Simulation summary

Crystal & Case & Functional & Electron affinity χ [eV] \\
\hline
InGa5Te3Se3 & neutral Se-on-Te antisite (site 1 of 3) in a sheet, 36-atom cell & r2SCAN+D3(BJ)-ATM & 3.51 \\